Calculated properties

* breakdown of COH already adsorbed on platinum (111) into OH* and adsorbed C: r2SCAN+rVV10//rev-vdW-DF2 (remark: the same calculation in rev-vdW-DF2 missed its lab check) E_a from the adsorbed reactant 1.95 eV
* reaction RuO(dmbd)* → RuO* + dmbd* on Ru(10-11), dmbd: 2,3-dimethylbutadiene: optB88-vdW//rev-vdW-DF2 (remark: the same calculation in rev-vdW-DF2 missed its lab check; the barrier may be far too high, as the path may not begin at the reactant's lowest pose; an earlier saddle may be higher; only an estimate, as no saddle converged) E_a from the adsorbed reactant 1.36 eV
* CHOH(a) → COH(a) + H(a) on the Si-terminated (101̄2) face of NbSi₂: RPBE//rev-vdW-DF2 (remark: the surface itself rearranges) E_a from the adsorbed reactant 0.61 eV
* MoOF₂(ads) → MoF₂(ads) + O(ads) on the Mo(321) surface: r2SCAN+rVV10//rev-vdW-DF2 (remark: the same calculation in rev-vdW-DF2 missed its lab check) E_a from the adsorbed reactant 0.54 eV
* reaction TiCpCl2* → TiCpCl* + Cl* on Al-terminated γ-TiAl(110): r2SCAN+rVV10//rev-vdW-DF2 (remark: the same calculation in rev-vdW-DF2 missed its lab check; the energy of spin polarization is rev-vdW-DF2's; the slab's lower magnetic state isn't used) E_a from the adsorbed reactant 0.34 eV
* Al(N(CH₃)₂)3F* → Al(N(CH₃)₂)3* + F* on the Al-terminated RuAl(100) surface: rev-vdW-DF2 (remark: this method missed its lab check) E_a from the adsorbed reactant 0.55 eV
* SiBrCl₂(a) → SiBrCl(a) + Cl(a) on the Si-terminated (111) face of TiSi₂, Strukturbericht C54: RPBE//rev-vdW-DF2 E_a from the adsorbed reactant 0.14 eV
* AlClF* → AlCl* + F* on Al/Co-terminated CoAl(110): optB88-vdW//rev-vdW-DF2 (remark: the same calculation in rev-vdW-DF2 missed its lab check) E_a from the adsorbed reactant 0.64 eV